crystal, system, functional, remark, formation energy relative to CH4(g) and H2(g) [eV], "change in adsorbate binding energy from the clean surface (positive = weakened, negative = strengthened) [eV]"
cyclo[CCHCHCHCH] adsorbed on Al/Ni-terminated NiAl(110) precovered with 12.8 Al per nm², 0.94 nm² cell, RPBE//rev-vdW-DF2, the same calculation in rev-vdW-DF2 missed its lab check on clean surfaces, 7.08, -0.53